Formula & Symmetry & Case & Theory & Remark & Net moment [μB/atom] & experiment \\
\hline
Ta3MnIr4 & Cmmm & - & DFT-PBEsol & - & 0.1 & - \\
Zr2Mo2CrC5 & R3m & +1% uniaxial strain along [0001] & DFT-HSE06 & - & 0.2 & - \\
Fe2 Pt2 V1 & C2/m & - & DFT-r2SCAN & doubtful & 0.9 & - \\
Fe6CoSi & P4/mmm & - & DFT-PBEsol & - & 1.8 & - \\
Co1 Ni2 Pt2 Rh1 & Cm & - & HISS & - & 1.0 & - \\
Fe1 In1 Na2 O4 & P2/m & - & DFT-HSE06 & - & 0.0 & - \\
LaCrSe3 & R-3 & - & r2SCAN+rVV10 & - & 0.0 & - \\
MoMn3Se4 & P-43m & - & SOGGA & doubtful & 1.1 & - \\
KNiAu3C6N6 & P312 & - & DFT-HSE06 & - & 0.1 & - \\
Ga4 Mn1 Ni5 & P4/mmm & P = 5 GPa & SOGGA & - & 0.4 & - \\
PbReF6 & R-3m & - & TM & - & 0.4 & - \\
hematophanite (Pb$_4$Fe$_3$O$_8$Cl) & - & P = 3 GPa & BEEF-vdW & - & 0.7 & - \\
Al3 Co2 Ni3 & Amm2 & P = 7.5 GPa & BEEF-vdW & - & 0.1 & - \\
tetragonal copper nitroprusside (FeCuC$_5$N$_6$O) & - & (110) in-plane biaxial strain of +1.6%, no out-of-plane cell relaxation & WC & - & 0.1 & - \\
Cu2MnSiS3Se & Cm & at 5 GPa & r2SCAN0 & - & 0.6 & - \\
rock-salt VN & Fm-3m & on the lattice of TiN & DFT-r2SCAN & - & 0.7 & - \\
Co1 La1 Zn3 & Pm$\bar{3}$m & P = 10 GPa & WC & - & 0.0 & - \\
Fe1 Pd6 Sb1 & P4/mmm & - & DFT-r2SCAN & - & 0.6 & - \\
Bi2 Fe1 Y6 & P$\bar{6}$2m & - & DFT-HSE06 & - & 0.1 & - \\
Mg3 Mn3 Se2 Te4 & P3m1 & - & vdW-DF & - & 1.2 & - \\
S4 Se2 Sn2 V1 & Cm & FM ordering & DFT (LDA) & - & 0.1 & - \\
Heusler NbCo$_2$Al & - & -1.5% uniaxial strain parallel to [001] & vdW-DF2 & - & 0.5 & unstrained NbCo2Al (L2_1, Fm-3m): saturation moment per atom 0.338 μB \\
CrRePt6 & P4/mmm & - & WC & - & 0.5 & - \\
Ag2MnSiSSe3 & Cm & - & DFT-PBEsol & - & 0.6 & - \\